Calculated properties

SCAN predicts that HfMnSi (Pnma) has a formation energy of -0.68 eV per atom.
r2SCAN+U, scaled to measurement predicts that SrTiF6 (Fm-3m, No. 225) has an energy of Mn²⁺'s emission from r2SCAN+U of 2.32 eV.
r²SCAN gives Fe14Sn9Sb (Amm2) (remark: the magnetic order is undecided) a largest atomic moment of 2.97 μB, a magnetisation of 1.04 T, a size of the spin polarisation at Fermi level of 34 % and a lead of parallel spins over the best other order of 1 meV per magnetic atom.
r²SCAN predicts that HfZr2Ni2 (C2/m) has a density of 8.90 g/cm³, an energy above competing phases of 28 meV/atom, a cohesive energy of 5.76 eV/atom and a states at Fermi level of 0.77 per eV per atom.
r²SCAN predicts that CoIrSi (Pnma, No. 62) has a magnetic moment of 0.00 μB per atom.
r²SCAN predicts that Mn4SiSe8 (F-43m, No. 216) has a magnetic moment of 1.22 μB per atom.
r2SCAN+U predicts that Ni2NbBO6 (Pnma, No. 62) has a bulk modulus of 194 GPa.
r²SCAN gives a Nb3Re2Sn2(0 0 1) slab (I4/mmm, No. 139) a surface energy of 0.41 J/m².